According to RPBE + Boltzmann transport, Pt2Si (I4/mmm) (remark: the same calculation in r2SCAN missed its lab check) has a phonon-limited resistivity at 295 K (along a) of 5.23 μΩ cm, a phonon-limited resistivity at 295 K (along c) of 3.76 μΩ cm and a phonon-limited resistivity at 295 K (averaged over directions) of 4.63 μΩ cm.